CaNi4B (P6/mmm), Ga substituting for B, 1 in 6 | r2SCAN+SOC | substitutional energy: 1.26 eV
intermetallic CaAl₄ (I4/mmm), Cd_Ca center, 1/9 substitution | r2SCAN+SOC | substitutional energy: 2.31 eV